Compound & System & Functional & Remark & Shift of the electron barrier (positive if the effective work function rises) [eV] \\
\hline
an O vacancy in a stack of amorphous HfO2 between Ti3AlC(001) electrodes & 1.8 Å from the electrode's outer plane at interface 1, at a site bonded to 1 Al + 2 Hf, 7.2×10¹³ per cm² & r²SCAN & one site in one model; the oxide holds a little charge at the Fermi level; only its sign was checked against measurements & -0.01 \\
Al in place of Ta in the a-HfO$_2$ stack between TaN(001) electrodes & at interface 1 in the electrode's terminating plane, bound to 5 N + 1 O, defect density 8.0×10¹³ per cm² & GGA-PBEsol & one site in one model; only its sign was checked against measurements & -0.03 \\
Y-for-Hf substitution in a metal-insulator-metal structure (TiN(111) electrodes, orthorhombic Hf$_{0.5}$Zr$_{0.5}$O$_2$, 5.6 excess O per nm²) & interface 1, 2.9 Å from the electrode's outer plane, site bound to 7 O, 6.3×10¹³ /cm² & LAK & one site in one model; the oxide holds a little charge at the Fermi level; only its sign was checked against measurements & 0.11 \\
an O vacancy in a stack of amorphous HfO2 and amorphous SiO2 between TiN(001) electrodes with 1.7 more O per nm² & 2.0 Å from the electrode's outer plane at interface 2 (with the amorphous SiO2), at a site bonded to 1 Si + 1 Ti, 8.6×10¹³ per cm² & GGA-PBEsol & one site in one model; only its sign was checked against measurements & 0.19 \\
F-substituted N site in an a-HfO$_2$ stack with TiN(001) electrodes on both sides and 5.2 more O per square nanometre & at interface 1 in the electrode's terminating plane, bound to 1 Hf + 5 Ti, defect density 8.6×10¹³ per cm² & r²SCAN & one site in one model; includes another atom's leaving its site; another form of the defect shifts it differently; includes a wider rearrangement of the stack; only its sign was checked against measurements & -0.42 \\
interstitial H in a stack of monoclinic HfO2(010) between W(110) electrodes with 5.6 more O per nm² & electrode side of interface 1, 3.3 Å from the interface, 9.4×10¹³ /cm² & LAK & one site in one model; only its sign was checked against measurements & 0.00 \\
H interstitial in an Mo(110)/amorphous Al$_2$O$_3$/Mo(110) stack & electrode side of interface 1, 2.7 Å from the interface, 8.9×10¹³ /cm² & GGA-PBEsol & one site in one model; only its sign was checked against measurements & 0.02 \\
interstitial O in a TiN(001)/a-ZrO$_2$/TiN(001) stack & electrode side of interface 1, 3.2 Å from the interface, 8.6×10¹³ /cm² & r²SCAN & one site in one model; the oxide holds a little charge at the Fermi level; only its sign was checked against measurements & -0.03 \\
interstitial C in a stack of amorphous SiO$_2$ sandwiched between Ru(0001) electrodes, with an excess of 1.1 O per nm² & N = 10.5×10¹³ cm⁻², 1.0 Å from the electrode's outermost plane at interface 1 & GGA-PBEsol & one site in one model; only its sign was checked against measurements & 0.07 \\
interstitial O in a stack of amorphous HfO2 between Pt(111) electrodes & 2.9 Å inside the electrode from interface 1, 9.9×10¹³ per cm² & LAK & one site in one model; run without spin; only its sign was checked against measurements & 0.00 \\
Ti substituting for Hf in a stack of monoclinic HfO$_2$(010) sandwiched between Mo(110) electrodes with 5.6 extra O atoms/nm² & 7-fold O-coordinated site in m-HfO$_2$, 3.2 Å from the electrode's outermost plane at interface 1, 9.4×10¹³ cm⁻² & LAK & one site in one model; only its sign was checked against measurements & 0.07 \\